Calculated properties

| crystal | space group | system | method | phonon frequency at which cumulative κ_lat reaches 50% of the total [cm-1] | phonon frequency at which cumulative κ_lat reaches 90% of the total [cm-1] |
|---|---|---|---|---|---|
| AgInCr₄Se₈ | #216 | 300 K | DFT (r2SCAN) | 33 | 97 |
| pyrochlore Er₂Mn₂O₇ | - | 600 K | r2SCAN+U | 64 | 339 |
| SrYAgSe₂S | #63 | 300 K | DFT (r2SCAN) | 40 | 129 |
| SrCu₂O₂ | #141 | 300 K | DFT (r2SCAN) | 49 | 156 |